First-principles data

BEEF-vdW run on PtSbS (No. 198) finished: density of states within about 0.4 eV of the Fermi level = 0.433 states/eV per atom
r2SCAN meta-GGA run on RuIr2Cu2Al4 (No. 5), iron-on-ruthenium substitution (Fe_Ru), substituted fraction x = 1/4 finished: density of states within about 0.4 eV of the Fermi level = 0.543 states/eV per atom, spin polarisation near the Fermi level = -2.23 %, net spin moment of the cell = 4.474 μB, largest spin moment on one atom = 2.650 μB